DFT results

Task: estimate the DFT (r2SCAN) result for TlMgO6Br in P312, no. 149 (constrained to the MgTlO6I lattice).
Answer: mean distance to the nearest neighbour 1.897 Å and mean distance from the Br site to its 6 nearest neighbours 1.812 Å

Task: estimate the DFT (r2SCAN) result for HfHgCl6 in R-3, no. 148 (+4.5% [0001] uniaxial strain, lateral dimensions fixed).
Answer: mean distance to the nearest neighbour 2.498 Å, shortest distance from Cl to its first shell of neighbours 2.467 Å and longest distance from Cl to its first shell of neighbours 2.714 Å

Q: What does DFT (r2SCAN) give for NbTiPb2O6 in P4/mmm, no. 123 (+2% (001) biaxial strain, out-of-plane dimension fixed)?
A: The mean distance to the nearest neighbour is 2.163 Å, the shortest distance from Nb to its first shell of neighbours is 2.015 Å and the longest distance from Nb to its first shell of neighbours is 2.041 Å.

Q: What does DFT (r2SCAN) give for NiZnSb2 in P-3m1, no. 164 (constrained to the AuNiSb2 lattice)?
A: The mean distance to the nearest neighbour is 2.664 Å and the mean distance from the Zn site to its 8 nearest neighbours is 2.843 Å.

Q: What does hybrid DFT (HSE06) give for SrRuZnH6 in R3m (on the lattice of SrRuCdH6)?
A: The mean distance to the nearest neighbour is 1.809 Å and the mean distance from the Zn site to its 9 nearest neighbours is 2.384 Å.

Task: estimate the DFT (PBEsol) result for Sn2AgP3 in Cc, no. 9 (constrained to the AgSn2As3 lattice).
Answer: mean distance to the nearest neighbour 2.559 Å and mean distance from the P site to its 4 nearest neighbours 2.611 Å

Task: estimate the r²SCAN+rVV10 result for Cr2WO8 in P-3m1, no. 164 (remark: doubtful).
Answer: mean distance to the nearest neighbour 1.674 Å, lattice constant c 5.743 Å and mean distance from the Cr site to its 4 nearest neighbours 1.670 Å

Q: What does HSE06+D3 give for 3R-MoS2 (+1.2% [1-100]/[0001] shear strain)?
A: The mean distance to the nearest neighbour is 2.381 Å, the shortest distance from S to its first shell of neighbours is 2.380 Å and the longest distance from S to its first shell of neighbours is 2.382 Å.